Compound  Symmetry  Method  Formation energy [eV/atom]
Pu2UIn3Te6  C2/m, no. 12  r²SCAN+rVV10  -0.88
Mn2HPO3F2  Pnma, no. 62  r²SCAN+U  -2.32
half-Heusler SnPtTh  -  r2SCAN  -1.18
Pd9Y2Sb  P4/mmm, no. 123  r2SCAN  -0.72
Np2KI6  P-31m, no. 162  r²SCAN+rVV10  -1.36
Pu2ScK3S6  C2/m, no. 12  r²SCAN+rVV10  -1.99
AgLa2C  Cmcm, no. 63  r2SCAN  -0.23
Sc8Sn2Te  C2/m  r2SCAN  -0.51